{"compound": "Ti7Te", "space_group": "Fm-3m", "system": "on the lattice of Zr7Te", "method": "DFT (r2SCAN)", "remark": "doubtful", "mean distance to the nearest neighbour [Å]": 3.173, "mean distance from the Ti site to its 12 nearest neighbours [Å]": 3.173}
{"compound": "CaLa2TiP4", "space_group": "P2/m", "system": "on the lattice of CaY2TiP4", "method": "DFT (r2SCAN)", "mean distance to the nearest neighbour [Å]": 2.657, "mean distance from the La site to its 6 nearest neighbours [Å]": 2.886}
{"compound": "4H-zinc monosulfide", "system": "+1% biaxial strain in the (11-20) plane, other dimensions held", "method": "hybrid DFT (HSE06)", "mean distance to the nearest neighbour [Å]": 2.362, "shortest distance from S to its first shell of neighbours [Å]": 2.362, "longest distance from S to its first shell of neighbours [Å]": 2.374}
{"compound": "Ti2Pd3NiGe3", "space_group": "Amm2", "system": "-2.25% biaxial strain in the (001) plane, other dimensions held", "method": "DFT (r2SCAN)", "mean distance to the nearest neighbour [Å]": 2.503, "shortest distance from Ni to its first shell of neighbours [Å]": 2.476, "longest distance from Ni to its first shell of neighbours [Å]": 2.487}